Calculated properties

1. orthorhombic YNiO3 [Pnma], (1 0 0) surface plane, film 5.5 angstroms in thickness: PET-OMat-S (machine-learned potential) surface energy γ 1.21 J m⁻²
2. tetragonal HfGaAl [P4/nmm], Sn(Ga), substituted fraction x = 1/8: r2SCAN lattice parameter a 3.882 angstrom, lattice parameter c 7.061 angstrom, average bond length at the dopant site (9 nearest neighbors) 2.843 angstrom, relative variation of the volume per atom 2.362 %
3. monoclinic ordered Sn0.1875Ge0.4375Si0.375 [Cm], Ga(Ge) (site 2 of 7), substituted fraction x = 1/14: r²SCAN+SOC (remark: doubtful: it includes the strain energy of another functional's geometry) ΔE_sub 0.03 eV
4. Ge3Si [C2], Ga substituting for Si (next to 3 Ge and 1 Si), 1 in 6: HSE06 calculated largest energy gap near the Fermi level 0.952 eV, calculated E_LUMO − E_HOMO 0.000 eV
5. monoclinic AgTl2CrCl6 [C2/m], In(Tl), substituted fraction x = 1/8: r2SCAN lattice parameter a 12.18 angstrom, unit-cell edge length b 7.026 angstrom, lattice parameter c 7.215 angstrom, average bond length at the dopant site (5 nearest neighbors) 3.282 angstrom, relative variation of the volume per atom -0.177 %
6. monoclinic CoPTe [P21/c], (0 1 0) surface plane, film 11.5 angstroms in thickness: mBEEF electron affinity (EA) 4.94 eV
7. A-type Y2O3 [P-3m1], W(Y), substituted fraction x = 1/18: HSE06 calculated E_LUMO − E_HOMO 2.953 eV, total spin moment per cell 3 μB, highest spin magnetic moment among all atomic sites 2.197 μB
8. trigonal PbSi2C3 [P3m1], B(C) (site 4 of 6), with 5.56% boron: HSE06 calculated largest energy gap near the Fermi level 1.257 eV, calculated E_LUMO − E_HOMO 0.000 eV
9. trigonal Ga2Al4N3P3 [P3m1], In(Ga) (4-fold site), substituted fraction x = 1/8: r²SCAN+D3(BJ) ΔE_sub 1.27 eV
10. trigonal BaMgIn3Ga [P3m1]: SOGGA11 density of electronic states g(E) within roughly 0.4 eV on either side of the Fermi level 0.516 states/eV per atom, formation energy referenced to the P6/mmm phases of BaMgGa4 and BaMgIn4 17.60 meV atom⁻¹
11. Y5IrRhO12 [C2]: optPBE-vdW (remark: doubtful: it includes the strain energy of another functional's geometry) formation energy referenced to the C2/m phases of Y5Ir2O12 and Y5Rh2O12 -8.062 meV atom⁻¹
12. hexagonal Y3CBi [P63/mmc], (10-10) surface plane, film 11.7 angstroms in thickness: MVS density of electronic states g(E) within roughly 0.2 eV on either side of the Fermi level 0.768 states/eV per atom
13. tetragonal Sc3Zn2In [P4/mmm], Mg(In), with 25% magnesium: r2SCAN lattice parameter a 3.334 angstrom, lattice parameter c 10.67 angstrom, average bond length at the dopant site (14 nearest neighbors) 3.256 angstrom, relative variation of the volume per atom 0.245 %
14. MgPt4Ni4 [I4/mmm]: r2SCAN (remark: doubtful) enthalpy of formation -0.22 eV per atom
15. orthorhombic ordered RbMg0.5Zn0.5AuTe2 [C222]: BLYP+D3(BJ) hole conductivity effective mass (directional harmonic mean) 0.649 m_e
16. tetragonal TiPd12Sn3 [P4/mmm], Ga(Sn) (site 2 of 2), substituted fraction x = 1/6: r2SCAN lattice parameter a 3.967 angstrom, lattice parameter c 15.80 angstrom, average bond length at the dopant site (12 nearest neighbors) 2.790 angstrom, relative variation of the volume per atom -1.020 %